r2SCAN meta-GGA gives BeB2O4 in Cmc21 an average volume per atom of 6.9 A^3/atom.
r2SCAN+rVV10 gives Cs2SiBr6 in Fm-3m an average volume per atom of 32.8 A^3/atom.